Calculated properties

auric chloride (AuCl₃) [P2₁/c] by HSE06+D3(BJ) → calculated electronic band gap 2.3 eV
CdZnO₂ [I4₁/amd], at 5 gigapascals by r²SCAN → length of lattice vector a 4.528 Å, c lattice constant 8.774 Å, ρ_calc 7.745 g cm⁻³, mean nearest-neighbour distance 2.082 Å, d_min(O–first shell) 2.019 Å, largest O–ligand distance in the first coordination shell 2.368 Å
Bi₂AlS₄Cl [C2/m], at 1.5 gigapascals by r²SCAN → average volume per atom 22 Å³/atom
ZrAu₃ [Pmmn] by optB88-vdW → N(E) within ~0.2 eV of E_F 0.525 states/eV per atom
Mo₁₅Sn₂Se₁₉ [R3̄c], (0001) plane strained biaxially by -2% by CAM-B3LYP → average volume per atom 23 Å³/atom
Ba₂ZnO₃ [Immm] by DSH → calculated direct band gap 3.234 eV
WCo₃Al₂ [P4/mmm] by PBEsol → formation energy from the elements -0.4 eV atom⁻¹
potassium monouranate (K₂UO₄) [Cmmm] by PBEsol → lowest optical phonon frequency at Γ (imaginary shown as negative) 65.53 cm-1, average high-frequency dielectric constant 2.962, n_avg (long-wavelength limit, mean over directions) 1.721